{"compound": "In2SnBi2", "space_group": "C2/m", "method": "r²SCAN+rVV10", "mean Bader basin volume V_Bader of In [Å³]": 26.3, "mean Bader basin volume V_Bader of Sn [Å³]": 28.7, "mean Bader basin volume V_Bader of Bi [Å³]": 32.1}
{"compound": "Sc4CuC2Sb", "space_group": "P-6m2", "method": "r²SCAN", "mean Bader basin volume V_Bader of Sc [Å³]": 10.7, "mean Bader basin volume V_Bader of Cu [Å³]": 24.8, "mean Bader basin volume V_Bader of C [Å³]": 18.1, "mean Bader basin volume V_Bader of Sb [Å³]": 32.0}
{"compound": "Sc2In3", "space_group": "Fdd2", "method": "r²SCAN", "mean Bader basin volume V_Bader of Sc [Å³]": 13.6, "mean Bader basin volume V_Bader of In [Å³]": 29.2}
{"compound": "NaHoSe2", "space_group": "R-3m", "method": "r²SCAN+rVV10", "mean Bader basin volume V_Bader of Na [Å³]": 9.4, "mean Bader basin volume V_Bader of Ho [Å³]": 15.8, "mean Bader basin volume V_Bader of Se [Å³]": 36.9}
{"compound": "Cu2AgAu8", "space_group": "Cmmm", "method": "r²SCAN", "mean Bader basin volume V_Bader of Cu [Å³]": 10.9, "mean Bader basin volume V_Bader of Ag [Å³]": 14.8, "mean Bader basin volume V_Bader of Au [Å³]": 18.9}
{"compound": "La2SnTe4", "space_group": "C2/m", "method": "r²SCAN+rVV10", "mean Bader basin volume V_Bader of La [Å³]": 24.1, "mean Bader basin volume V_Bader of Sn [Å³]": 26.0, "mean Bader basin volume V_Bader of Te [Å³]": 48.8}
{"compound": "CoCu2Al7", "space_group": "P4/mnc", "method": "r²SCAN", "mean Bader basin volume V_Bader of Co [Å³]": 32.9, "mean Bader basin volume V_Bader of Cu [Å³]": 19.9, "mean Bader basin volume V_Bader of Al [Å³]": 10.0}
{"compound": "LaTiPt2Zn", "space_group": "I-4m2", "method": "r²SCAN", "mean Bader basin volume V_Bader of La [Å³]": 21.0, "mean Bader basin volume V_Bader of Ti [Å³]": 11.1, "mean Bader basin volume V_Bader of Pt [Å³]": 26.1, "mean Bader basin volume V_Bader of Zn [Å³]": 14.7}